Simulation summary

Sr2CuGa3Al4 in P-4m2 / r2SCAN / resistivity times mean free path along worst axis: 54.2 ×10⁻¹⁶ Ω m²
monoclinic Ac2CeK3Se6 in C2/m, monoclinic / HSE06 / calculated least direct gap: 3.33 eV
orthorhombic MoS4W in Amm2, orthorhombic / r2SCAN+rVV10 / mean Bader charge (W): 1.48 e / mean Bader charge (Mo): 1.29 e / mean Bader charge (S): -0.69 e
Mn3Se4 in P-1 / r2SCAN / elastic constant (C45): -1.8 GPa / elastic constant (C46): 5.1 GPa / elastic constant (C56): -0.6 GPa